Within r²SCAN, AgPSF2 in P2_1/c is found to have a bulk modulus B_0 of 25 GPa.
Ga15RhON15 in Cm was studied in r²SCAN, where its bulk modulus B_0 equals 190 GPa.
Within GGA-PBEsol, Sc15Ru8OsPt7Si in Cm is found to have a volume per atom of 16 Å3/atom.
Sc17TaMo2TcO36 in P1 was studied in HSE06, where its calculated band gap E_g equals 2.3 eV.
Within GGA-PBEsol, Sc5Zr5N4 in P-3m1 is found to have a formation energy of -1.2 eV atom⁻¹.
The (0001) surface of ZnGeP2 in R3m was studied in r2SCAN+rVV10, where its surface energy σ equals 0.7 J m⁻².
Hf2Co2SbAs in I-42d was studied in r²SCAN, where its G equals 91 GPa and its modulus of elasticity equals 230 GPa.
Y3Ni3Ir in R-3 was studied in r²SCAN, where its crystal density equals 8.09 g/cc, its formation energy with respect to competing phases equals 153 meV per atom, its cohesive energy of the solid equals 5.16 eV atom⁻¹ and its DOS at the Fermi level equals 0.47 per eV per atom.
Sc2Ru3RhAl4 in P3m1 was studied in r²SCAN, where its volume per atom equals 17 Å3/atom.
Within r2SCAN+rVV10, the CdTe3(11-21) surface in P-3m1 (remark: perhaps lowered by a distortion) is found to have a surface energy σ of 0.1 J m⁻².
MgIn3As3Te in C2/m was studied in r2SCAN+rVV10 (remark: the magnetic order is undecided), where its maximum local magnetic moment equals 0.16 Bohr magnetons, its spontaneous magnetization equals 0.01 T and its magnitude of the spin polarisation P at the Fermi energy equals 50 %.
Within r²SCAN, Ba3GaN3 in Cmcm is found to have a volume per atom of 22 Å3/atom.